crystal  system  method  remark  initial-state In 1s binding-energy shift (relative to its element's mean in the defect-free film) [eV]  initial-state In 1s binding-energy shift (relative to the same atom without the defect) [eV]
amorphous InGaZnO4 (cooled at 270 K/ps)  In atom (neighbours O at 2.07, 2.12, 2.16 and 2.28 Å; H at 1.92 Å; nearest metal Ga at 3.11 Å; 1.92 Å from the defect) at an O vacancy holding one H (charge +1; as H on metal; the missing O was bonded to 2 In and 2 Zn; nearest metals In at 1.9 Å, In at 2.4 Å, Zn at 2.8 Å, Zn at 2.8 Å and Zn at 3.0 Å)  DFT (r2SCAN)  not checked against measurements; a learned potential made the glass; without the cell's charged background, about 0.2 eV higher per unit of positive charge; with the core hole its sign may differ  0.61  0.58